Calculated properties

Task: estimate the rev-vdW-DF2 result for splitting of chemisorbed SiBrI into adsorbed SiBr and an iodine adatom on Si-terminated NbSi2(10-12) (remark: the saddle has no imaginary mode on a rigid slab; the surface itself rearranges).
Answer: stretched Si-I bond length in the TS geometry (bond breaking) 3.05 angstrom, net atomic Bader charges summed over the adsorbate in the transition state -0.42 e and zero-point vibrational energy correction to the forward reaction barrier 0.00 eV

Q: What does rev-vdW-DF2 give for splitting of chemisorbed SiI3CH2CHCH2 into adsorbed SiI2CH2CHCH2 and an iodine adatom on Si-terminated CoSi2(111)?
A: The stretched Si-I bond length in the TS geometry (bond breaking) is 2.83 angstrom, the imaginary frequency of the transition state (magnitude, rigid slab) is 35 cm-1, the net atomic Bader charges summed over the adsorbate in the transition state is -1.00 e and the zero-point vibrational energy correction to the forward reaction barrier is -0.03 eV.

Task: estimate the rev-vdW-DF2 result for the elementary step SiClI3* → SiClI2* + I* on Si-terminated MoSi2(10-11) (hexagonal phase) (remark: the saddle has no imaginary mode on a rigid slab).
Answer: stretched Si-I bond length in the TS geometry (bond breaking) 2.60 angstrom, net atomic Bader charges summed over the adsorbate in the transition state -0.13 e and zero-point vibrational energy correction to the forward reaction barrier -0.01 eV

Task: estimate the rev-vdW-DF2 result for *SiI4 → *SiI3 + *I on C54-TiSi2(111) (Si-terminated) (remark: the saddle is mainly another motion than the bond's breaking).
Answer: stretched Si-I bond length in the TS geometry (bond breaking) 2.65 angstrom, imaginary frequency of the transition state (magnitude, rigid slab) 14 cm-1, net atomic Bader charges summed over the adsorbate in the transition state -0.26 e and zero-point vibrational energy correction to the forward reaction barrier -0.02 eV

Q: What does rev-vdW-DF2 give for SiF2I* → SiF2* + I* on the Si-terminated tetragonal WSi2(112) surface (remark: the saddle has no imaginary mode on a rigid slab; the surface itself rearranges)?
A: The stretched Si-I bond length in the TS geometry (bond breaking) is 3.08 angstrom, the net atomic Bader charges summed over the adsorbate in the transition state is -0.47 e and the zero-point vibrational energy correction to the forward reaction barrier is -0.02 eV.

Q: What does rev-vdW-DF2 give for the reaction cyclo[C(CH2CH3)(SiI3)CHCHCHCH]* → cyclo[C(CH2CH3)(SiI2)CHCHCHCH]* + I* on Si-terminated IrSi(011) (axes b < a < c)?
A: The stretched Si-I bond length in the TS geometry (bond breaking) is 3.33 angstrom, the imaginary frequency of the transition state (magnitude, rigid slab) is 26 cm-1, the net atomic Bader charges summed over the adsorbate in the transition state is -0.86 e and the zero-point vibrational energy correction to the forward reaction barrier is -0.02 eV.

Q: What does rev-vdW-DF2 give for the surface reaction SiFI_ads → SiF_ads + I_ads on NiSi(111), Ni/Si termination (remark: the saddle has no imaginary mode on a rigid slab; the surface itself rearranges; the saddle is mainly another motion than the bond's breaking)?
A: The stretched Si-I bond length in the TS geometry (bond breaking) is 3.93 angstrom, the net atomic Bader charges summed over the adsorbate in the transition state is -0.28 e and the zero-point vibrational energy correction to the forward reaction barrier is 0.00 eV.

Task: estimate the rev-vdW-DF2 result for splitting of chemisorbed SiI3 into adsorbed SiI2 and an iodine adatom on Si-terminated TaSi2(10-12).
Answer: stretched Si-I bond length in the TS geometry (bond breaking) 3.24 angstrom, imaginary frequency of the transition state (magnitude, rigid slab) 51 cm-1, net atomic Bader charges summed over the adsorbate in the transition state -0.52 e and zero-point vibrational energy correction to the forward reaction barrier -0.01 eV